Computed values

tetragonal strontium stannate (space group I4/mcm) was studied in r²SCAN, where its maximum zone-centre vibrational frequency of the computational cell equals 772.3 cm-1. tetragonal Y2LuAlO (space group P4/mmm) was studied in MACE-MPA-0 (machine-learned potential), where its maximum zone-centre vibrational frequency of the computational cell equals 361.3 cm-1. PbLi$_{2}$GeSe$_{3}$S (space group Cm) was studied in r²SCAN, where its maximum zone-centre vibrational frequency of the computational cell equals 369.5 cm-1 and its ΔH$_{mix}$ relative to Li$_{2}$PbGeSe$_{4}$ (I$\bar{4}$2m) and Li$_{2}$PbGeS$_{4}$ (I$\bar{4}$2m) equals -0.218 meV per atom. Within GGA-PBEsol, ordered ZnTe$_{0.5}$S$_{0.5}$ (space group Pmc2$_{1}$) is found to have a maximum zone-centre vibrational frequency of the computational cell of 304.3 cm-1 and a ΔH$_{mix}$ relative to ZnS (P63mc) and ZnTe (P63mc) of 41.79 meV per atom.